DFT results

According to r2SCAN, the (102) surface of ordered Mg$_{0.25}$Zn$_{0.75}$Se (space group I$\bar{4}$2m) has an ionisation energy of 6.11 eV.

According to r²SCAN+D4, the (0001) surface of MoTe2 (space group R32) has an ionisation energy of 5.04 eV. When MoTe2 (P63/mmc) is measured, the ionisation energy is 4.9 eV ((0001) face, photoemission).

According to r2SCAN, the (100) surface of SrIn$_2$O$_4$ (space group Pnma) has an ionisation energy of 3.81 eV.

According to r2SCAN, the (010) surface of CsCu$_2$VTe$_4$ (space group Ama2) has an ionisation energy of 3.82 eV.

At the r2SCAN level, the (10-2) surface of Ga2TiO5 (space group P21/c) shows an ionisation energy of 7.49 eV.

According to r²SCAN+rVV10, the (10-14) surface of NaTaN2 (space group R-3m) has an ionisation energy of 4.27 eV.

According to r²SCAN+rVV10, the (100) surface of Ca$_3$CdSe$_4$ (space group I4/mmm) has an ionisation energy of 5.11 eV.

At the r2SCAN level, the (10$\bar{1}$) surface of Na$_3$MgAlSnO$_6$ (space group C2) shows an ionisation energy of 5.08 eV.

According to r2SCAN, the (100) surface of rock-salt LaP has an ionisation energy of 3.83 eV.

At the r2SCAN level, the (01-12) surface of CaHgO2 (space group R-3m) shows an ionisation energy of 5.43 eV.

According to r2SCAN, the (102) surface of Cu2Se (space group P43212) has an ionisation energy of 4.60 eV.

According to r²SCAN+rVV10, the (0001) surface of SrIBr (space group P$\bar{3}$m1) has an ionisation energy of 6.94 eV.

At the r²SCAN+rVV10 level, the (100) surface of Sn2TeSe (space group P21/c) shows an ionisation energy of 4.54 eV.

According to r²SCAN+rVV10, the (11$\bar{2}$3) surface of RbBa$_2$Ca$_2$H$_9$ (space group R$\bar{3}$m) has an ionisation energy of 4.51 eV.

According to r2SCAN, the (01$\bar{1}$2) surface of Na$_2$Ba$_3$Ca$_5$B$_6$N$_{12}$ (space group R$\bar{3}$m) has an ionisation energy of 2.98 eV.

At the r2SCAN level, the (110) surface of ZnSn2O5 (space group Cmcm) shows an ionisation energy of 6.48 eV.

At the r2SCAN level, the (100) surface of VSbO$_5$ (space group C2/c) shows an ionisation energy of 8.62 eV.

According to r²SCAN+rVV10, the (11$\bar{2}$0) surface of ordered Cd$_{0.75}$Zn$_{0.25}$Te (space group P3m1) has an ionisation energy of 5.58 eV.

According to r2SCAN, the (121) surface of PdSe (space group P4$_2$/m) has an ionisation energy of 5.58 eV.

At the r2SCAN level, the (010) surface of SiC (space group Pbam) shows an ionisation energy of 5.77 eV. Experimentally, SiC (phase not stated) has an ionisation energy of 6.46 eV (p-type; sum of electron affinity and band gap).

At the r²SCAN+rVV10 level, the (010) surface of FeSbSe (space group P2$_1$/c) (nonmagnetic calculation) shows an ionisation energy of 4.85 eV.

At the r2SCAN level, the (10$\bar{1}$0) surface of La$_3$CuSiTe$_7$ (space group P6$_3$) shows an ionisation energy of 5.05 eV.

At the r2SCAN level, the (100) surface of BiBO$_3$ (space group P2$_1$3) shows an ionisation energy of 6.23 eV.

According to r2SCAN, the (210) surface of Ba2SrUO6 (space group Fm-3m) has an ionisation energy of 3.74 eV.

At the r2SCAN level, the (11$\bar{2}$0) surface of La$_2$AlRhO$_6$ (space group R$\bar{3}$) shows an ionisation energy of 5.22 eV.

At the r²SCAN+U level, the (101) surface of Ni$_2$ThO$_4$ (space group P4/nmm) shows an ionisation energy of 5.24 eV.

According to r2SCAN, the (10$\bar{1}$4) surface of RbInO$_2$ (space group R$\bar{3}$m) has an ionisation energy of 4.09 eV.

At the r2SCAN level, the (10$\bar{1}$0) surface of NaNd$_3$SiS$_7$ (space group P6$_3$) (remark: 4f levels left out) shows an ionisation energy of 4.17 eV.

At the r²SCAN+rVV10 level, the (001) surface of CsAuGa$_2$S$_4$ (space group P2/m) shows an ionisation energy of 4.66 eV.

According to r2SCAN, the (100) surface of orthorhombic perovskite CaZrO$_3$ has an ionisation energy of 6.13 eV.

At the r2SCAN level, the (0001) surface of HfSnO3 (space group R-3) shows an ionisation energy of 5.35 eV.

At the r2SCAN level, the (001) surface of LiCe$_2$AlV$_4$O$_{16}$ (space group C2/m) shows an ionisation energy of 7.75 eV.